Relaxed structures from a DFT study of As on Si's site at the C core of the Lomer edge dislocation in SiC (F-43m)

They can include metastable forms and reference structures, such as a clean host or a free molecule. Learned potentials proposed many of the starting structures, and made any amorphous part.

The defect in the dipole's cell (AsC280Si279, charge -1), relaxed in r2SCAN:
560
Lattice="15.3561 -15.482 -1.5404 15.3562 15.482 1.5401 0 0 12.3218" pbc="T T T"
Si 15.318 -13.816 0.002
C 16.97 -12.723 0.001
C 13.919 -12.648 0.002
Si 15.752 -9.392 0.002
Si 18.831 -9.442 0.002
Si 12.74 -9.314 0.002
Si 9.728 -9.204 0.001
C 20.432 -8.356 0.001
C 14.278 -8.262 0.001
C 17.316 -8.304 0.001
C 8.185 -8.194 0
C 11.27 -8.206 0
Si 6.647 -5.16 0
Si 9.726 -5.159 0
Si 12.737 -5.068 0
Si 15.736 -4.987 0.001
Si 18.823 -4.952 0.001
Si 21.96 -4.895 0.002
Si 25.114 -4.894 0
C 8.186 -4.176 0
C 5.176 -4.058 0
C 11.197 -4.058 0
C 14.167 -3.905 0
C 17.218 -3.86 0
C 20.34 -3.794 0.001
C 26.745 -3.795 0.003
C 23.539 -3.702 0.002
Si 7.038 -1.038 0
Si 9.339 -1.037 0
Si 4.178 -0.675 0.001
Si 12.202 -0.675 0
Si 1.125 -0.582 0.001
Si 15.254 -0.583 0
Si 18.356 -0.52 0.001
Si 28.735 -0.517 0.003
Si 21.547 -0.373 0.004
Si 25.54 -0.36 0.028
C 15.068 -14.903 1.541
Si 14.078 -11.56 1.541
Si 17.126 -11.629 1.542
C 18.76 -10.561 1.542
C 15.666 -10.486 1.542
C 12.679 -10.371 1.541
Si 8.186 -7.18 1.54
Si 11.273 -7.183 1.54
Si 14.29 -7.191 1.541
Si 17.328 -7.19 1.541
Si 20.435 -7.204 1.542
Si 23.542 -7.209 1.541
C 6.638 -6.175 1.541
C 9.733 -6.175 1.54
C 12.778 -6.117 1.54
C 15.79 -6.081 1.541
C 18.868 -6.076 1.541
C 21.986 -6.041 1.542
Si 8.188 -3.173 1.54
Si 5.249 -3.015 1.541
Si 11.127 -3.014 1.54
Si 14.044 -2.818 1.541
Si 17.099 -2.756 1.541
Si 20.254 -2.666 1.541
Si 26.833 -2.667 1.542
Si 23.534 -2.538 1.542
C 6.771 -2.048 1.541
C 9.604 -2.048 1.54
C 3.928 -1.757 1.541
C 12.448 -1.758 1.54
C 15.469 -1.67 1.54
C 18.565 -1.613 1.541
C 28.525 -1.61 1.541
C 21.775 -1.483 1.541
C 25.313 -1.484 1.543
Si 6.238 1.437 1.541
Si 10.144 1.435 1.54
Si 3.051 1.6 1.542
Si 13.328 1.599 1.54
Si 16.415 1.662 1.54
Si 19.433 1.758 1.541
Si 27.655 1.765 1.545
Si 22.251 2.083 1.543
Si 24.833 2.089 1.546
C 8.186 2.408 1.54
C 4.78 2.655 1.542
C 11.596 2.655 1.539
C 14.763 2.758 1.539
C 17.814 2.83 1.54
C 20.7 3.047 1.541
C 26.388 3.051 1.541
C 23.542 3.321 1.54
Si 6.623 5.943 1.541
Si 9.751 5.941 1.54
Si 12.899 6.037 1.539
Si 15.979 6.083 1.54
Si 18.989 6.161 1.54
Si 21.999 6.276 1.541
C 8.187 7.107 1.54
C 11.297 7.127 1.54
C 14.415 7.177 1.54
C 17.452 7.218 1.54
C 20.458 7.275 1.541
Si 18.993 10.411 1.541
Si 12.907 10.525 1.542
Si 15.996 10.492 1.54
C 14.513 11.623 1.541
C 17.564 11.577 1.541
Si 15.318 -13.816 3.08
C 16.97 -12.723 3.082
C 13.919 -12.648 3.081
Si 15.752 -9.392 3.081
Si 18.831 -9.442 3.081
Si 12.74 -9.314 3.08
Si 9.728 -9.204 3.08
C 20.432 -8.356 3.081
C 14.278 -8.262 3.081
C 17.316 -8.304 3.081
C 8.185 -8.194 3.081
C 11.27 -8.206 3.081
Si 6.647 -5.16 3.081
Si 9.726 -5.159 3.081
Si 12.737 -5.068 3.081
Si 15.736 -4.987 3.081
Si 18.824 -4.951 3.081
Si 21.964 -4.889 3.081
Si 25.115 -4.889 3.08
C 8.186 -4.176 3.081
C 5.176 -4.058 3.081
C 11.197 -4.058 3.08
C 14.167 -3.905 3.081
C 17.218 -3.86 3.081
C 20.341 -3.793 3.081
C 26.745 -3.793 3.08
C 23.542 -3.697 3.08
Si 7.038 -1.038 3.081
Si 9.339 -1.037 3.08
Si 4.178 -0.675 3.081
Si 12.202 -0.675 3.08
Si 1.125 -0.582 3.081
Si 15.254 -0.583 3.081
Si 18.356 -0.519 3.081
Si 28.734 -0.517 3.081
Si 21.548 -0.372 3.081
Si 25.537 -0.37 3.081
C 5.897 0.377 3.081
C 10.48 0.377 3.08
C 2.799 0.517 3.082
C 13.579 0.516 3.079
C 16.666 0.577 3.08
C 19.761 0.674 3.08
C 27.33 0.677 3.081
C 22.724 1.066 3.081
C 24.363 1.067 3.08
Si 8.188 3.578 3.081
Si 4.909 3.763 3.082
Si 11.467 3.762 3.079
Si 14.605 3.85 3.08
Si 17.653 3.916 3.08
Si 20.604 4.098 3.081
Si 26.48 4.105 3.081
Si 23.541 4.289 3.081
C 6.595 4.781 3.081
C 9.777 4.78 3.08
C 12.969 4.921 3.079
C 16.065 4.993 3.08
C 19.051 5.107 3.081
C 22.011 5.269 3.081
C 25.073 5.271 3.081
Si 11.293 8.277 3.08
Si 14.402 8.288 3.08
Si 17.44 8.286 3.081
Si 20.455 8.296 3.081
C 9.74 9.442 3.081
C 12.861 9.405 3.081
C 15.94 9.4 3.08
C 18.951 9.365 3.081
Si 14.634 12.725 3.081
Si 17.689 12.662 3.081
C 16.264 13.814 3.081
C 15.067 -14.903 4.622
Si 14.081 -11.557 4.617
Si 17.127 -11.629 4.621
C 18.76 -10.561 4.622
C 15.668 -10.485 4.621
C 12.68 -10.371 4.62
Si 8.186 -7.181 4.621
Si 11.273 -7.183 4.621
Si 14.29 -7.192 4.621
Si 17.328 -7.19 4.622
Si 20.435 -7.204 4.621
Si 23.541 -7.209 4.62
C 6.638 -6.175 4.621
C 9.734 -6.175 4.621
C 12.778 -6.117 4.621
C 15.789 -6.081 4.621
C 18.868 -6.076 4.621
C 21.986 -6.042 4.62
Si 8.188 -3.173 4.621
Si 5.249 -3.014 4.621
Si 11.127 -3.014 4.621
Si 14.044 -2.818 4.621
Si 17.098 -2.756 4.621
Si 20.254 -2.666 4.621
Si 26.832 -2.667 4.617
Si 23.533 -2.538 4.619
C 6.771 -2.048 4.621
C 9.604 -2.048 4.621
C 3.928 -1.757 4.621
C 12.448 -1.758 4.62
C 15.469 -1.67 4.621
C 18.565 -1.613 4.621
C 28.525 -1.611 4.621
C 21.775 -1.483 4.621
C 25.313 -1.484 4.618
Si 6.238 1.437 4.621
Si 10.144 1.435 4.62
Si 3.051 1.6 4.622
Si 13.328 1.599 4.62
Si 16.415 1.662 4.62
Si 19.433 1.758 4.62
Si 27.655 1.765 4.617
Si 22.251 2.083 4.619
Si 24.833 2.089 4.615
C 8.185 2.408 4.621
C 4.78 2.655 4.622
C 11.596 2.655 4.62
C 14.763 2.758 4.62
C 17.814 2.83 4.62
C 20.7 3.047 4.621
C 26.387 3.051 4.62
C 23.542 3.321 4.621
Si 6.623 5.943 4.621
Si 9.751 5.941 4.62
Si 12.899 6.036 4.62
Si 15.979 6.083 4.62
Si 18.989 6.162 4.621
Si 21.999 6.276 4.62
C 8.187 7.107 4.621
C 11.297 7.127 4.62
C 14.415 7.177 4.62
C 17.452 7.218 4.621
C 20.458 7.275 4.621
Si 18.993 10.411 4.621
Si 12.906 10.528 4.62
Si 15.995 10.492 4.621
C 14.513 11.623 4.621
C 17.564 11.577 4.621
Si 25.539 -0.361 6.133
Si 15.323 -13.815 6.159
C 16.971 -12.723 6.162
C 13.926 -12.644 6.158
Si 15.752 -9.393 6.161
Si 18.831 -9.442 6.162
Si 12.74 -9.315 6.161
Si 9.728 -9.203 6.161
C 20.432 -8.356 6.161
C 14.278 -8.262 6.161
C 17.316 -8.304 6.162
C 8.186 -8.194 6.161
C 11.27 -8.206 6.161
Si 6.647 -5.16 6.161
Si 9.726 -5.159 6.161
Si 12.737 -5.068 6.161
Si 15.736 -4.987 6.161
Si 18.822 -4.952 6.161
Si 21.96 -4.895 6.159
Si 25.113 -4.894 6.16
C 8.186 -4.176 6.161
C 5.176 -4.058 6.162
C 11.197 -4.058 6.161
C 14.166 -3.906 6.161
C 17.218 -3.86 6.161
C 20.34 -3.794 6.161
C 26.744 -3.795 6.157
C 23.538 -3.702 6.158
Si 7.038 -1.038 6.161
Si 9.339 -1.037 6.161
Si 4.177 -0.675 6.162
Si 12.202 -0.675 6.161
Si 1.125 -0.582 6.161
Si 15.254 -0.583 6.161
Si 18.356 -0.519 6.16
Si 28.735 -0.518 6.158
Si 21.547 -0.373 6.158
C 5.897 0.377 6.162
C 10.48 0.377 6.16
C 2.798 0.517 6.162
C 13.579 0.516 6.16
C 16.666 0.577 6.16
C 19.761 0.673 6.16
C 27.33 0.678 6.161
C 22.724 1.065 6.16
C 24.362 1.067 6.16
Si 8.188 3.578 6.161
Si 4.91 3.762 6.162
Si 11.467 3.762 6.16
Si 14.606 3.85 6.16
Si 17.653 3.915 6.16
Si 20.604 4.098 6.161
Si 26.481 4.108 6.156
Si 23.54 4.291 6.158
C 6.595 4.781 6.162
C 9.777 4.78 6.16
C 12.969 4.921 6.16
C 16.065 4.993 6.16
C 19.051 5.107 6.161
C 22.01 5.27 6.161
C 25.073 5.271 6.161
Si 11.292 8.277 6.16
Si 14.402 8.288 6.16
Si 17.44 8.286 6.161
Si 20.455 8.296 6.161
C 9.74 9.442 6.16
C 12.861 9.405 6.16
C 15.94 9.4 6.161
C 18.951 9.365 6.161
Si 14.634 12.725 6.16
Si 17.689 12.662 6.161
C 16.264 13.813 6.161
C 15.073 -14.9 7.702
Si 14.081 -11.558 7.702
Si 17.128 -11.629 7.702
C 18.76 -10.561 7.703
C 15.667 -10.486 7.702
C 12.68 -10.372 7.701
Si 8.186 -7.181 7.701
Si 11.273 -7.183 7.701
Si 14.29 -7.192 7.702
Si 17.327 -7.19 7.702
Si 20.434 -7.205 7.702
Si 23.541 -7.209 7.701
C 6.639 -6.175 7.702
C 9.734 -6.175 7.701
C 12.778 -6.117 7.701
C 15.789 -6.081 7.702
C 18.867 -6.077 7.702
C 21.985 -6.042 7.701
Si 8.188 -3.173 7.701
Si 5.249 -3.015 7.702
Si 11.127 -3.014 7.701
Si 14.044 -2.818 7.701
Si 17.098 -2.756 7.702
Si 20.248 -2.668 7.701
Si 26.849 -2.686 7.694
Si 23.5 -2.556 7.696
C 6.771 -2.048 7.701
C 9.604 -2.048 7.701
C 3.928 -1.757 7.702
C 12.448 -1.758 7.701
C 15.469 -1.67 7.701
C 18.564 -1.613 7.701
C 28.522 -1.61 7.702
C 21.772 -1.485 7.7
C 25.296 -1.515 7.655
Si 6.238 1.437 7.702
Si 10.144 1.435 7.701
Si 3.052 1.601 7.702
Si 13.328 1.598 7.7
Si 16.415 1.662 7.701
Si 19.433 1.757 7.701
Si 27.668 1.784 7.679
Si 22.25 2.083 7.696
Si 24.836 2.105 7.676
C 8.185 2.408 7.701
C 4.78 2.655 7.702
C 11.596 2.655 7.7
C 14.763 2.758 7.7
C 17.815 2.83 7.7
C 20.701 3.046 7.702
C 26.39 3.055 7.699
C 23.54 3.324 7.702
Si 6.623 5.943 7.702
Si 9.751 5.941 7.701
Si 12.899 6.036 7.7
Si 15.979 6.083 7.701
Si 18.989 6.162 7.701
Si 21.999 6.277 7.701
C 8.187 7.107 7.701
C 11.297 7.127 7.701
C 14.415 7.177 7.7
C 17.452 7.218 7.701
C 20.458 7.275 7.702
Si 18.993 10.411 7.701
Si 12.907 10.525 7.699
Si 15.995 10.492 7.701
C 14.512 11.623 7.701
C 17.564 11.577 7.701
Si 15.323 -13.814 9.245
C 16.971 -12.722 9.243
C 13.926 -12.643 9.246
Si 15.752 -9.393 9.243
Si 18.831 -9.442 9.243
Si 12.74 -9.315 9.242
Si 9.728 -9.203 9.242
C 20.432 -8.356 9.242
C 14.278 -8.263 9.242
C 17.316 -8.304 9.242
C 8.186 -8.194 9.242
C 11.27 -8.206 9.242
Si 6.647 -5.16 9.242
Si 9.726 -5.159 9.242
Si 12.737 -5.068 9.242
Si 15.735 -4.987 9.242
Si 18.821 -4.952 9.242
Si 21.958 -4.896 9.242
Si 25.112 -4.894 9.241
C 8.186 -4.176 9.242
C 5.176 -4.058 9.242
C 11.197 -4.058 9.241
C 14.166 -3.906 9.242
C 17.217 -3.86 9.242
C 20.339 -3.795 9.242
C 26.743 -3.792 9.241
C 23.535 -3.7 9.241
Si 7.039 -1.038 9.242
Si 9.339 -1.037 9.241
Si 4.179 -0.675 9.242
Si 12.202 -0.675 9.241
Si 1.13 -0.583 9.242
Si 15.254 -0.583 9.241
Si 18.357 -0.52 9.242
Si 28.763 -0.527 9.242
Si 21.546 -0.378 9.242
As 25.539 -0.394 9.241
C 5.897 0.377 9.242
C 10.48 0.377 9.241
C 2.8 0.517 9.243
C 13.58 0.516 9.24
C 16.668 0.576 9.241
C 19.764 0.673 9.241
C 27.401 0.718 9.243
C 22.727 1.063 9.242
C 24.35 1.106 9.241
Si 8.188 3.578 9.242
Si 4.91 3.763 9.243
Si 11.467 3.762 9.24
Si 14.606 3.85 9.241
Si 17.653 3.915 9.241
Si 20.605 4.098 9.242
Si 26.481 4.107 9.242
Si 23.541 4.293 9.242
C 6.595 4.781 9.242
C 9.777 4.78 9.241
C 12.97 4.921 9.24
C 16.065 4.993 9.241
C 19.052 5.107 9.241
C 22.011 5.27 9.242
C 25.073 5.271 9.241
Si 11.292 8.277 9.241
Si 14.402 8.288 9.241
Si 17.44 8.286 9.241
Si 20.455 8.296 9.242
C 9.739 9.442 9.241
C 12.86 9.406 9.241
C 15.94 9.4 9.241
C 18.951 9.365 9.242
Si 14.635 12.723 9.241
Si 17.689 12.662 9.241
C 16.264 13.814 9.242
C 15.068 -14.902 10.782
Si 14.082 -11.556 10.787
Si 17.128 -11.629 10.784
C 18.761 -10.561 10.783
C 15.668 -10.485 10.784
C 12.68 -10.371 10.783
Si 8.186 -7.181 10.782
Si 11.273 -7.183 10.782
Si 14.29 -7.192 10.782
Si 17.328 -7.19 10.783
Si 20.434 -7.204 10.783
Si 23.541 -7.209 10.782
C 6.638 -6.175 10.782
C 9.734 -6.175 10.782
C 12.778 -6.117 10.782
C 15.789 -6.081 10.782
C 18.868 -6.077 10.783
C 21.985 -6.042 10.783
Si 8.188 -3.173 10.782
Si 5.249 -3.015 10.782
Si 11.127 -3.014 10.782
Si 14.044 -2.818 10.782
Si 17.098 -2.756 10.782
Si 20.248 -2.668 10.783
Si 26.849 -2.685 10.788
Si 23.501 -2.555 10.787
C 6.771 -2.048 10.782
C 9.604 -2.048 10.782
C 3.928 -1.757 10.782
C 12.448 -1.758 10.781
C 15.469 -1.67 10.782
C 18.564 -1.613 10.782
C 28.522 -1.61 10.782
C 21.773 -1.485 10.783
C 25.297 -1.514 10.827
Si 6.238 1.437 10.782
Si 10.144 1.435 10.781
Si 3.052 1.601 10.783
Si 13.328 1.598 10.781
Si 16.415 1.662 10.782
Si 19.433 1.757 10.782
Si 27.669 1.784 10.805
Si 22.25 2.083 10.788
Si 24.836 2.105 10.807
C 8.185 2.408 10.782
C 4.781 2.655 10.783
C 11.596 2.655 10.78
C 14.763 2.758 10.781
C 17.815 2.83 10.781
C 20.701 3.046 10.781
C 26.39 3.055 10.784
C 23.54 3.324 10.781
Si 6.623 5.943 10.782
Si 9.751 5.941 10.781
Si 12.899 6.036 10.781
Si 15.979 6.083 10.781
Si 18.989 6.162 10.782
Si 21.999 6.276 10.782
C 8.187 7.107 10.782
C 11.297 7.127 10.781
C 14.415 7.177 10.781
C 17.452 7.218 10.782
C 20.458 7.275 10.782
Si 18.993 10.411 10.782
Si 12.908 10.524 10.781
Si 15.996 10.491 10.782
C 14.512 11.623 10.782
C 17.564 11.577 10.782
C 5.897 0.377 12.323
C 10.48 0.377 12.321
C 2.799 0.517 12.323
C 13.579 0.516 12.321
C 16.667 0.577 12.321
C 19.761 0.673 12.321
C 27.33 0.678 12.324
C 22.725 1.065 12.323
C 24.363 1.068 12.323
Si 8.188 3.578 12.322
Si 4.91 3.763 12.323
Si 11.467 3.762 12.321
Si 14.606 3.85 12.321
Si 17.653 3.915 12.322
Si 20.604 4.098 12.323
Si 26.481 4.108 12.327
Si 23.54 4.291 12.325
C 6.595 4.782 12.323
C 9.777 4.78 12.321
C 12.969 4.921 12.321
C 16.065 4.993 12.321
C 19.052 5.107 12.322
C 22.01 5.27 12.322
C 25.073 5.271 12.322
Si 11.292 8.277 12.321
Si 14.403 8.288 12.321
Si 17.44 8.286 12.322
Si 20.455 8.296 12.322
C 9.739 9.442 12.322
C 12.86 9.406 12.322
C 15.94 9.4 12.322
C 18.951 9.365 12.322
Si 14.636 12.723 12.323
Si 17.689 12.662 12.322
C 16.264 13.814 12.322
